monoclinic HfO2 [P21/c], C on O's site next to interstitial Cu, charge 0, spin 1/2, on the O site with 4 Hf at a mean 2.20 Å, about C1 symmetry, nucleus: Hf with 6 O at 2.04 to 2.31 Å and 1 C at 2.21 Å, 2.21 Å from the atom with the most spin
functional: HSE06 hybrid DFT
remark: hardly checked against measurements for such a metal; the isotropic part lacks core polarization
smallest-magnitude principal value of the ¹⁷⁷Hf hyperfine tensor: -6.33 MHz
principal component of A(¹⁷⁷Hf) with the second-largest magnitude: -9.95 MHz
principal component of A(¹⁷⁷Hf) with the largest absolute value: -10.9 MHz